{"formula": "initially bare Si0.5Ge0.5(100), with buckled dimers (p(2×2)), after adsorbing 6.5 HF per nm²", "case": "1.23 nm^2 surface supercell", "xc": "r2SCAN+rVV10", "remark": "a rebuilt layer, which a real surface needn't reach; one random arrangement of the alloy; this method missed its lab check on level shifts", "shift of the vacuum level from the unmodified surface (against the potential deep in the slab) [eV]": 0.54}
{"formula": "initially clean Ge(100)-p(2×2) with buckled dimers after adsorption of 9.4 F atoms per nm²", "case": "1.28 nm^2 surface supercell", "xc": "HSE06//r2SCAN+rVV10", "remark": "a rebuilt layer, which a real surface needn't reach; r2SCAN+rVV10 missed its lab check on level shifts", "shift of the vacuum level from the unmodified surface (against the potential deep in the slab) [eV]": 2.52}
{"formula": "AlN(0001) having three Al–NH₂ and one Al–NH₃ per four top-layer Al atoms, with 1.0 Al–NH₂ per nm² then converted to Al–F", "case": "1.00 nm^2 surface supercell", "xc": "r2SCAN+rVV10", "remark": "the polar slab has an unscreened field", "shift of the vacuum level from the unmodified surface (against the potential deep in the slab) [eV]": 0.37}
{"formula": "hydroxyl-terminated monoclinic ZrO₂(1̄11) with 4.5 bridging OH/nm², loaded with 1.5 HF/nm²", "case": "1.33 nm^2 surface supercell", "xc": "RPBE//r2SCAN+rVV10", "remark": "a rebuilt layer, which a real surface needn't reach", "shift of the vacuum level from the unmodified surface (against the potential deep in the slab) [eV]": 0.09}
{"formula": "initially bare monoclinic HfO2(-111), after replacing 5.3 O per nm² by 2 Br each", "case": "1.31 nm² cell", "xc": "r2SCAN+rVV10", "remark": "a rebuilt layer, which a real surface needn't reach", "shift of the vacuum level from the unmodified surface (against the potential deep in the slab) [eV]": 1.56}
{"formula": "α-cristobalite SiO₂(101) with 4.9 × 10^14 cm⁻² single silanols, after adsorbing 4.9 × 10^14 cm⁻² HCl", "case": "1.63 nm^2 surface supercell", "xc": "HSE06//r2SCAN+rVV10", "shift of the vacuum level from the unmodified surface (against the potential deep in the slab) [eV]": 1.02}
{"formula": "initially bare bixbyite In2O3(111), after replacing 0.6 O per nm² by 2 F each", "case": "1.78 nm² cell", "xc": "r2SCAN+rVV10", "shift of the vacuum level from the unmodified surface (against the potential deep in the slab) [eV]": 0.13}
{"formula": "previously adsorbate-free (110) face of rutile-structure TiO₂ loaded with 0.9 HF per square nanometer", "case": "1.15 nm^2 surface supercell", "xc": "rev-vdW-DF2//r2SCAN+rVV10", "remark": "sensitive to the slab's thickness", "shift of the vacuum level from the unmodified surface (against the potential deep in the slab) [eV]": 0.00}
{"formula": "initially clean GaN(101̄0) after adsorption of 18.3 F atoms per nm²", "case": "0.99 nm^2 surface supercell", "xc": "HSE06//r2SCAN+rVV10", "remark": "a rebuilt layer, which a real surface needn't reach", "shift of the vacuum level from the unmodified surface (against the potential deep in the slab) [eV]": 2.92}
{"formula": "4H-SiC(0001), with one OH on each top Si atom, after replacing 1.0 OH per nm² by F", "case": "0.98 nm² cell", "xc": "r2SCAN+rVV10", "remark": "on the hexagonally stacked one of this polytype's two terraces; the starting surface has a lower form; this method missed its lab check on level shifts", "shift of the vacuum level from the unmodified surface (against the potential deep in the slab) [eV]": 0.11}
{"formula": "Si(111), with one H on each top Si atom, after adsorbing 1.7 HF per nm²", "case": "1.15 nm² cell", "xc": "HSE06//r2SCAN+rVV10", "remark": "a rebuilt layer, which a real surface needn't reach; r2SCAN+rVV10 missed its lab check on level shifts", "shift of the vacuum level from the unmodified surface (against the potential deep in the slab) [eV]": 0.29}
{"formula": "reconstructed, initially clean β-Si₃N₄(0001) slab with 3 F substituted for each of 2.7 N atoms per nm²", "case": "1.50 nm^2 surface supercell", "xc": "r2SCAN+rVV10", "remark": "a rebuilt layer, which a real surface needn't reach; this coverage is unstable against its neighbours, or a lower structure was missed", "shift of the vacuum level from the unmodified surface (against the potential deep in the slab) [eV]": 0.84}